reaction Ir(EtCp)(cod)* + O* → Ir(EtCp)* + cyclo[CH(O)CH2CH2CHCHCH2CH2CH]* on Ir(111) precovered with 5.0 O per nm², 1.61 nm² cell, cod: 1,5-cyclooctadiene
functional: harmonic transition-state theory on rev-vdW-DF2
remark: this method missed its lab check on clean surfaces' barriers; DFT didn't follow the whole path; may be too fast, as any rise to the separated fragments isn't counted
log10 of the forward rate constant in s⁻¹ (200 °C, per site at unit coverages): -9.3
log10 of the forward rate constant in s⁻¹ (300 °C, per site at unit coverages): -5.2
log10 of the forward rate constant in s⁻¹ (400 °C, per site at unit coverages): -2.3

the gas-phase dissociative ionization e⁻ + HfH(NMe2)3 → HfH(NMe2)2 + NMe2⁺ (rearranged) + 2 e⁻
functional: B2GP-PLYP-D3(BJ)//ωB97X-D3(BJ)
remark: not checked against measurements
thermochemical threshold energy at 0 K: 10.12 eV

bare NiSi(010), in the setting Pnma, whose b is the shortest axis, Ta atom (bonded to 5 N) of intact adsorbed Ta(NMe2)5, coverage 0.44 per nm²
functional: r2SCAN on r2SCAN+rVV10 geometries
remark: the thin slab distorts; the surface is metastable, as it has a lower form; at best metastable, as a reacted form is lower
Bader charge of Ta (ground state): 2.50 e
Bader charge of Ta (with the core hole, counting its charge): 2.06 e
adsorbate's gain of Bader electrons with the core hole (which overstates the charge transfer): 1.01

cubic diamond (carbon), S_C–H_i complex, net spin moment: 1 μB for charge 0, 0 μB for charge -1
functional: HSE06
transition level above valence band (0/-1): 5.24 eV
transition level below conduction band (0/-1): 0.05 eV

Al(C2H5)I2* on Al/Cu-terminated θ-CuAl2(101)
functional: RPBE//rev-vdW-DF2
remark: the same calculation in rev-vdW-DF2 missed its lab check on binding energies; some starts fell apart, so it may be short-lived
harmonic free energy of adsorption at 10 Pa (200 °C): 0.59 eV
harmonic free energy of adsorption at 10 Pa (300 °C): 0.86 eV
harmonic free energy of adsorption at 10 Pa (400 °C): 1.13 eV

the reaction CH3CH2CH2CH2* → CH3CH2CH2CH* + H* on Al/Cu-terminated η2-CuAl(001) (axes b < c < a)
functional: optB88-vdW//rev-vdW-DF2
remark: not checked against measurements
reaction energy (each species adsorbed separately): 0.44 eV

rutile SnO2 (P42/mnm), Ca on Sn's site, charge 0, spin 1, about C2v symmetry, nucleus: Sn with 6 O at 2.00 to 2.09 Å, 3.67 Å from the atom with the most spin, mean of 4 alike
functional: HSE06
net spin on the atom (in its Voronoi cell): 0.000 electrons

a-InGaO (In:Ga = 1:1), nearest metal to an H on metal at an O vacancy holding two H (charge 0)
functional: r²SCAN
remark: such values missed their lab check; a learned potential made the glass; some sites include a lasting rearrangement of the glass
size of the quadrupole coupling C_Q of ⁷¹Ga (mean over 9 sites where that is Ga): 19.7 MHz
size of the quadrupole coupling C_Q of ⁷¹Ga (lowest of 9 sites where that is Ga): 12.5 MHz
size of the quadrupole coupling C_Q of ⁷¹Ga (highest of 9 sites where that is Ga): 31.2 MHz
scatter (1σ) of the size of the quadrupole coupling C_Q of ⁷¹Ga (over 9 sites where that is Ga): 5.6 MHz
size of the quadrupole coupling C_Q of ⁷¹Ga (mean over the 6 sites where it's bonded to 3 O and 1 H): 18.7 MHz
size of the quadrupole coupling C_Q of ⁷¹Ga (mean over the 3 sites where it's bonded to 4 O and 1 H): 21.7 MHz

bixbyite yttrium oxide, Co_Y defect, charge +2, spin 3, on the Y site with 6 O at a mean 2.28 Å, about C1 symmetry, nucleus: Co with 4 O at 1.83 to 1.85 Å, part of the defect and with the most spin
functional: HSE06
remark: transition-metal guests' couplings missed their lab check; a lower, rearranged state exists; the orbital term is left out, and may be large
principal ⁵⁹Co hyperfine value (smallest in size): -137 MHz
principal ⁵⁹Co hyperfine value (middle in size): -140 MHz
principal ⁵⁹Co hyperfine value (largest in size): -141 MHz
core-polarization part of the isotropic ⁵⁹Co hyperfine coupling: -139 MHz

amorphous Si3N4 with 4.3 NH2 and 4.3 NH per nm², etch step (*N)2SiF2 + HF(g) + H2O(g) → (*N)SiF3 + *NH + H2O(g) (HF breaking the Si-N back bond, with H2O as the proton's relay; once the site has reacted with 1 HF), at the Si that starts bonded to F at 1.59, F at 1.60, N at 1.71 and N at 1.73 Å, whose 1.71 Å bond breaks, 1.16 nm² cell
functional: transition-state theory on HSE06-D3(BJ)//r2SCAN+rVV10
remark: r2SCAN+rVV10 missed its lab check on barriers; a proton is already shared or passed in the adsorbed state; its edge-sharing tetrahedra may be unusually reactive; one patch of a glass that a learned potential made; one site of one small amorphous model; the surface is metastable, as it has a lower form
log10 of the rate constant of crossing the barrier in s⁻¹ (from the adsorbed state, 25 °C): -11.3
log10 of the rate constant of crossing the barrier in s⁻¹ (from the adsorbed state, 250 °C): -1.1
log10 of the rate constant of crossing the barrier in s⁻¹ (from the adsorbed state, 600 °C): 4.4

bare (110)-oriented RuAl surface, ordered monolayer of the carboxylic acid C7H5F9O2 (R-COOH → RCOO* + ½ H2, R = 1H,1H,2H,2H-perfluorohexyl), molecules packed at 3.19 per nm², 2 to a cell
functional: rev-vdW-DF2
remark: this kind of calculation missed its lab check; r2SCAN+rVV10's magnetism here may be an artefact
monolayer thickness (from the uncoated surface's top atom to the molecules', not counting H): 10.0 Å

HfZrO4 (Pc), Ta on Hf's site, net spin 1 μB at charge -2 and 0 μB at charge -3
functional: HISS + one-dimensional multiphonon theory with HSE06 coupling
remark: one charge is never the lowest (negative U); a lower electronic state was found; such values missed their lab check badly, and real capture can be far faster
direct multiphonon capture cross-section at 300 K (electron capture at charge -2): 8.4e-20 cm²

clean Rh(111) surface, surface Rh atom (bonded to 9 Rh, and to N of the adsorbate; 0.1 Å above the adsorbate-free surface's top heavy atom; one of 2 alike) beside the adsorbed product of the step SiMe3(NMe2) → SiMe3* + NMe2*, areal coverage of 1.01 per square nanometer
functional: r2SCAN on r2SCAN+rVV10 geometries
remark: the product may have lower forms
Bader charge of Rh (ground state): 0.11 e
Bader charge of Rh (with the core hole, counting its charge): -0.01 e

a-InGaO (In:Ga = 2:1), O atom (bonded to 4 In at 2.09 to 2.46 Å), undefected host, quenched structure no. 6
functional: HSE06 on r2SCAN geometries
remark: such values missed their lab check; a learned potential made the glass
quadrupole coupling C_Q of ¹⁷O: -2.99 MHz

clean β-Ga2O3(010) surface, surface Ga atom (bonded to 3 O, and to Cl of the adsorbate; level with the adsorbate-free surface's top heavy atom; one of 3 alike) beside reacted SiH2Cl2 (split into SiH2 (on O) and 2 × Cl (on Ga)), areal coverage of 0.73 per square nanometer
functional: PBEsol ΔSCF on r2SCAN+rVV10 geometries
remark: its lab check passed, but had no case like this; the surface is metastable, as it has a lower form; other products may be lower
core-level Ga 2p3/2 binding-energy shift (relative to the substrate's own line): 0.67 eV

amorphous HfO2 on amorphous InGa3Zn2O8, O atom (bonded to 3 Hf at 2.09 to 2.34 Å and 1 In at 2.38 Å; 2.5 Å from the defect's centre; 0.5 Å into the amorphous HfO2 from the interface) at an O vacancy (charge +2; 2.0 Å into the amorphous HfO2 from the interface) in a stack
functional: r2SCAN ΔSCF on HSE06 geometries
remark: atoms' shifts narrowly missed their lab check; one small model of the interface
core-level O 1s binding-energy shift (relative to the mean line inside the amorphous HfO2 without the defect): 1.37 eV

Bi6 cluster adsorbed on monolayer WS2, adsorbed without reacting with the surface
functional: GGA-PBEsol
remark: the same calculation in r2SCAN+rVV10 missed its lab check
energy of the heaped or upright form less the flat-lying form: -2.28 eV

amorphous 2:3:1 indium-gallium-zinc oxide, Ga atom (bonded to 5 O; 2.43 Å from the defect) at interstitial H (charge -1; as a hydroxyl; nearest metals Ga at 2.3 Å, Ga at 2.4 Å, In at 2.7 Å, In at 2.8 Å and In at 3.0 Å)
functional: LAK on r2SCAN geometries
remark: such values missed their lab check; a learned potential made the glass; metals trap two of the electrons, and in HSE06 such forms are almost never as stable as charge +1; includes a lasting rearrangement of the glass
quadrupole coupling C_Q of ⁷¹Ga: -17.5 MHz

amorphous In2O3, reaction In-O + NH3 → In-NH2 + H-O of one molecule with one In-O bond, at one 2.15 Å bond picked for a low product, with the attacked In bonded to 6 O, and the leaving O to 4 In at angles of 95°, 103° and 124° to the bond
functional: rev-vdW-DF2 on r2SCAN+rVV10 geometries
remark: not checked against measurements; a learned potential made the glass; the search is unsure in glasses with a metal
energy of the molecule beside the bond before it reacts (relative to the free gas and the empty glass): 1.16 eV

V_O–2H complex near the Al2SiO5/GaN(0001) interface, a-Al2SiO5/GaN(0001) Ga-face, interface 1, 0.8 Å into the a-Al2SiO5
functional: r²SCAN
remark: one site in one model; a lower structure may be missing; not checked against measurements
passivation reaction energy (negative if exothermic) exchanging atoms with H2 molecules (Fermi level at mid-gap of GaN): -1.44 eV

Al(CH3CH(CH2)CH3)2(CH2CHCH2) adsorbed on Al-terminated NiAl(100)
functional: detailed balance with unit sticking on RPBE//rev-vdW-DF2
remark: the same calculation in rev-vdW-DF2 missed its lab check on binding energies
log10 of the desorption rate constant in s⁻¹ (200 °C): 7.1
log10 of the desorption rate constant in s⁻¹ (300 °C): 9.3
log10 of the desorption rate constant in s⁻¹ (400 °C): 10.8

MgO (Fm-3m), Al on Mg's site next to F on O's site, charge 0, atom: Al with 5 O at 1.92 to 2.22 Å, part of the defect
functional: HSE06 ΔSCF on r2SCAN geometries
remark: such values missed their lab check, which had only other elements
core-level Al 2p binding-energy shift (relative to Al on Mg's site at charge +1): -2.40 eV

Al_1/α-Al2O3(0001) (adatom on the bare support)
functional: r2SCAN+rVV10
distance to the nearest O atom (at the easiest hop's saddle): 1.93 Å
height above the clean surface's outermost atom (at the easiest hop's saddle): 1.36 Å
Bader charge (at the easiest hop's saddle): 1.03 e
magnitude of its Hirshfeld spin moment (at the easiest hop's saddle): 0.06 μB

bare Ge(100), with buckled dimers (p(2×2)), surface Ge atom (bonded to 3 Ge, and to N of the adsorbate; 0.6 Å below the adsorbate-free surface's top heavy atom; one of 2 alike) beside intact adsorbed Ti(NMe2)4, coverage 0.78 per nm²
functional: PBEsol ΔSCF on r2SCAN+rVV10 geometries
remark: its lab check passed, but had no case like this; a 3p hole stands in for the 3d one
core-level Ge 3d5/2 binding energy (from the vacuum level of the adsorbate-free surface, calibrated to one measured line): 33.93 eV
core-level Ge 3d5/2 binding-energy shift (relative to the substrate's own line): 0.10 eV